DFT results

[r²SCAN+rVV10] (Zn, O)-codoped zb-AlN (Zn on 4.17% of cation sites, O on 4.17% of anion sites), no applied stress, one SQS realization with cell contents Al46Zn2N46O2: mean q_B(Al) = 2.50 e, mean q_B(Zn) = 1.08 e, mean q_B(N) = -2.47 e, mean q_B(O) = -1.72 e
[rev-vdW-DF2] α-cristobalite SiO2(101) slab bearing 4.9 single silanols (≡Si-OH) per square nanometer of surface, band of the bend of OH bonded to Si (mixed with the Si-O stretch of OH bonded to Si; motion of the slab's own bonds; the higher in wavenumber of 2 such; one mode per cell) at the reacting site before the step O-HfCl3* + glycol → O-HfCl2(OCH2CH2OH)* + HCl (earlier: HfCl4 binds at O-H and loses Cl as HCl), 1.6 nm² surface cell (remark: not checked against measurements): surface-normal component of the infrared intensity per cell = 9.3 km/mol
[rev-vdW-DF2] bare monoclinic HfO2(-111), band of the antisymmetric N-C stretch of CH3 bonded to N (mixed with the rock of CH3 bonded to N; the lower in wavenumber of 2 such; one mode per cell) at the reacting site after the step SiMe2(NMe2)2 → SiMe2(NMe2)* + NMe2*, 1.3 nm² cell (remark: such values missed their lab check in r2SCAN+rVV10; the product may have lower forms): ν̃_harm = 1020 cm^-1
[DFT (r2SCAN)] MoSi2 [#139], K_Mo center, chemical potentials bounded by the elemental phases or spontaneous vacancy formation, competing compounds not considered (remark: not checked against measurements; may not be converged with the cell's size): K impurity formation energy in the Mo-rich limit, referenced to bulk K = 9.06 eV, K impurity formation energy in the Si-rich limit, referenced to bulk K = 7.65 eV
[hybrid DFT (HSE06)] HfSiO4 [#141], B_Si-Si_Hf, most stable geometry for each charge state (remark: the pair may not be bound; not checked against measurements): relaxation volume of the defect with charge -3, electron chemical potential at the VBM = 6.2 Å3, relaxation volume ΔV_rel of the -3 charge state, Fermi energy at the conduction band edge = -5.7 Å3, slope of defect formation energy vs. (001) biaxial tensile strain, charge state -3, Fermi level at VBM = -129 meV/%, strain derivative of the defect formation energy for uniaxial stress along [100] (tensile strain positive), charge state -3, E_F at the VBM, minimum over defect orientations = -63 meV/%, maximum strain derivative of the defect formation energy over orientations, uniaxial tension along [100], charge state -3, Fermi level at the VBM = -60 meV/%
[a collision-limit estimate on ωB97M-V//PBE0-D3(BJ)] gas-phase reaction Mo(CO)5(NCMe) → Mo(CO)4(NCMe) + CO, NCMe: acetonitrile (remark: not checked against measurements): upper bound on log10(k∞/s⁻¹) at 200 °C = 2.5, upper bound on log10(k∞/s⁻¹) at 300 °C = 5.3, upper bound on log10(k∞/s⁻¹) at 400 °C = 7.2
[transition-state theory on HSE06//r²SCAN+rVV10 with r²SCAN+rVV10's prefactor] single N adatom on the uncovered anatase TiO2(101) surface (remark: the same calculation in r2SCAN+rVV10 missed its lab check on barriers; it may desorb before it hops): adatom hop rate per path along the second-easiest diffusion direction at 25 °C = 2.2e-35 s⁻¹, adatom hop rate per path along the second-easiest diffusion direction at 100 °C = 9.9e-26 s⁻¹, adatom hop rate per path along the second-easiest diffusion direction at 250 °C = 1e-14 s⁻¹, adatom hop rate per path along the second-easiest diffusion direction at 400 °C = 1.3e-08 s⁻¹
[rev-vdW-DF2] the reaction Al(CH3)2ClI* → Al(CH3)ClI* + CH3* on Al/Cu-terminated η2-CuAl(001) (axes b < c < a): breaking Al-C bond distance at the TS = 2.47 angstrom, magnitude of the imaginary vibrational wavenumber at the saddle point, slab kept rigid = 117 cm^-1, q_Bader(ads) at the TS = -0.93 e, ZPE correction to the forward barrier = -0.01 eV
[DFT-PBEsol] neodymium-doped wurtzite GaN (33.3% of cation sites), zero pressure, one Ga32Nd16N48 SQS, single-domain state (remark: the same calculation in r2SCAN+rVV10 missed its lab check): d33 piezoelectric coefficient = 14.4 pm/V, d31 piezoelectric coefficient = -7.8 pm/V, d15 piezoelectric coefficient = -10.1 pm/V, d33,f (clamped film, along c) = 6.47 pm/V
[DFT (r2SCAN)] non-crystalline Ga2O3, O atom (bonded to 3 Ga; 2.73 Å from the defect) at interstitial H (charge -1; as a hydroxyl; nearest metals Ga at 2.4 Å, Ga at 2.4 Å, Ga at 2.6 Å, Ga at 2.6 Å and Ga at 2.6 Å) (remark: not checked against measurements; a learned potential made the glass; metals trap two of the electrons; includes a lasting rearrangement of the glass; without the cell's charged background, about 0.2 eV higher per unit of positive charge; with the core hole its sign may differ): O 1s binding energy shift without final-state effects, relative to the O average in the defect-free film = -0.12 eV, initial-state chemical shift of the O 1s XPS binding energy from the same atom's defect-free value = -0.29 eV
[DFT (r2SCAN)] BAs [#216], under equibiaxial tensile strain in the (100) plane, relaxed along the normal: in-plane normal stress along [010] at maximum stress (tension positive) = 30.1 GPa, in-plane normal stress σ ⊥ [010] at σ_max (+ for tension) = 30.1 GPa, smallest boron–arsenic separation at maximum stress between atoms that were neighbours at zero strain = 2.32 angstrom, max. B-As interatomic distance at max. stress (zero-strain neighbor list) = 2.32 angstrom
[r²SCAN+rVV10] bare hexagonal La2O3(0001), band of the C-H stretch of CH3 bonded to N (the 3rd highest in wavenumber of 3 such; one mode per cell) at the reacting site after the step SiMe3(NMe2) → SiMe3* + NMe2*, 1.2 nm² cell (remark: the product may have lower forms): average bond length for the stretching mode = 1.124 angstrom, Cartesian IFC between the bonded atoms in the bond direction = 21.5 eV/Å²
[HSE06-D3(BJ)//r²SCAN+rVV10] amorphous Si3N4 with 4.3 NH2 and 4.3 NH per nm², etch step (*N)SiF3 + HF(g) + HF(g) → *NH + HF(g) + SiF4(g) (HF breaking the last Si-N back bond, with a second HF as the proton's relay; once the site has reacted with 2 HF), Si site with initial d(Si–F) = 1.58, 1.58, 1.58 Å and d(Si–N) = 1.67 Å, 1.16 nm² supercell (remark: not checked against measurements; a proton is already shared or passed in the adsorbed state; one patch of a glass that a learned potential made; one site of one small amorphous model; the surface is metastable, as it has a lower form): ΔE_co-ads of the two molecules prior to reaction (negative means binding) = -1.62 eV
[HSE06-D3(BJ)//r²SCAN+rVV10] MgO(100) (clean surface), etch step CF3I(g) → CF3 (on 2 Mg and 1 O) + I (on 2 Mg), with the surface's Mg-O parted (CF3I breaking its C-I bond), cell area 1.41 nm² (remark: not checked against measurements; a lower path may exist): ΔE‡ relative to the adsorbed reactants = 2.44 eV, barrier height relative to the separated reactants = 1.89 eV, reverse activation barrier = 3.75 eV, overall reaction barrier, taken as the greatest climb from any state to one after it = 2.44 eV
[DFT (r2SCAN)] wurtzite ZnO, As_Zn center, total spin moment of 0 μB in the +3 charge state and 1 μB in the +2 charge state (remark: one charge is never the lowest (negative U); such values missed their lab check): Franck–Condon relaxation energy in charge state +3 after a vertical transition from charge state +2 = 1.23 eV, Huang–Rhys factor S for relaxation in charge state +3 from the geometry of charge state +2 = 24, accepting-mode phonon energy ħΩ for charge state +3, along the +3/+2 configuration coordinate = 49 meV, accepting-mode phonon energy ħΩ for charge state +2, along the +3/+2 configuration coordinate = 28 meV
[HSE06 on r²SCAN geometries] amorphous oxide with a metal composition of In:Ga:Zn = 5:1:3, Zn atom (bonded to 4 O; 3.91 Å from the defect) at an O vacancy (charge +2; the missing O was bonded to 1 In and 3 Zn; nearest metals Zn at 2.2 Å, In at 2.2 Å, Zn at 2.3 Å, Zn at 2.3 Å and In at 2.8 Å) (remark: such values missed their lab check; a learned potential made the glass): C_Q(⁶⁷Zn) = -22.1 MHz
[ωB97M-V/C-PCM//B3LYP-D4] Si(SiH3)2F-SiH3 + OH⁻ + N(CH3)4⁺ (aqueous Si–Si cleavage, Si cluster model), 3 extra explicit H2O, [preassociated etchant] = 1 M, associative mechanism (remark: this method missed its lab check): overall free-energy barrier ΔG‡ (25 °C, largest climb from the reactants or any earlier minimum) = 19.1 kJ mol⁻¹, lg(k/s⁻¹) per bond from Eyring theory at 25 °C and c(preassociated etchant) = 1 mol/L = 9.5
[ωB97M-V/SMD//B3LYP-D4 with 12 explicit outer waters] [CeF2(H2O)6]2+ in water, singlet, square-antiprismatic coordination: sum of IAO charges on the outer-shell water molecules = 0.66 e
[r²SCAN ΔSCF on r²SCAN+rVV10 geometries] AlN(10-10), with one NH2 on each top Al and one H on each top N, surface N atom (bonded to 2 H and Al, and to Al of the adsorbate; 0.1 Å above the adsorbate-free surface's top heavy atom; one of 2 alike) beside intact adsorbed AlCl3, coverage 1.08 per nm² (remark: its lab check passed, but had no case like this): N 1s binding energy (referenced to the vacuum level of the adsorbate-free surface, calibrated to one measured line) = 403.24 eV, XPS chemical shift of N 1s from the substrate component = 2.37 eV, initial-state contribution to the N 1s core-level shift relative to the substrate peak = 1.29 eV, final-state relaxation term in BE(N 1s) − BE(substrate N 1s) = 1.08 eV
[PBEsol on HSE06 geometries] amorphous HfO2 on amorphous In2O3, In vacancy with added 3 H (charge 0; 3.4 Å into the amorphous In2O3 from the interface; nearest its centre are H at 0.6 Å, O at 1.4 Å and H at 1.8 Å) in a stack (remark: atoms' shifts narrowly missed their lab check; one small model of the interface; includes a wider rearrangement of the stack): initial-state contribution to the defect-induced In 3d binding-energy shift of an atom 3.9 Å from the defect's center = -0.03 eV, initial-state contribution to the defect-induced O 1s binding-energy shift of an atom 4.1 Å from the defect's center = 0.28 eV, initial-state contribution to the defect-induced In 3d binding-energy shift of an atom 4.2 Å from the defect's center = 0.05 eV, defect-induced O 1s core-level binding energy shift (initial-state approximation, mean of 2 atoms at 4.3 Å from the defect centre) = 0.04 eV, initial-state contribution to the defect-induced In 3d binding-energy shift of an atom 4.4 Å from the defect's center = 0.03 eV, initial-state contribution to the defect-induced O 1s binding-energy shift of an atom 4.4 Å from the defect's center = 0.24 eV
[r²SCAN molecular dynamics] uncovered In0.5Ga0.5As(110) substrate, recoil ejection of Ga from the surface, 6.373 eV Ga recoil perpendicular to and away from the surface, site 0.84 Å below the outermost atom, 3 Ga–As surface bonds, cell area 1.46 nm², 0 K, one run: potential energy gained by the system at time 13.94 fs = 0.71 eV, potential energy gained by the system at time 25.76 fs = 1.64 eV, potential energy gained by the system at time 41.8 fs = 2.58 eV, potential energy gained by the system at time 59.58 fs = 2.89 eV, potential energy gained by the system at time 75.15 fs = 3.23 eV, potential energy gained by the system at time 95.26 fs = 3.75 eV
[RPBE] a single N adatom on Ni(100): closest Ni separation at the energetically most favourable adsorption site = 1.85 angstrom, height above the topmost atom of the clean surface at the most stable adsorption site = 0.47 angstrom, Bader charge in the ground-state adsorption site = -1.02 e, abs(m_s) of the adatom from Hirshfeld partitioning, lowest-energy adsorption site = 0.03 Bohr magnetons
[r²SCAN+rVV10] single Ag atom adsorbed on Pt(111) at a biaxial strain of −1.5% (remark: the program warned about an electronic state): shortest interatomic distance to Pt at the top of the lowest hopping barrier = 2.64 angstrom, z_TS − z_top(clean) for the lowest-barrier hop = 2.19 angstrom, net Bader charge at the saddle point of the lowest-energy hopping path = 0.36 e, abs(m_s) of the adatom from Hirshfeld partitioning, saddle point of the lowest-barrier hop = 0.00 Bohr magnetons
[r²SCAN+rVV10 with HSE06 band edges] Mg3CdTe4 [#215], Sn_Mg center, alloy with an ordered atomic arrangement: maximum stable charge state = 2 e, minimum stable charge state = 0.00 e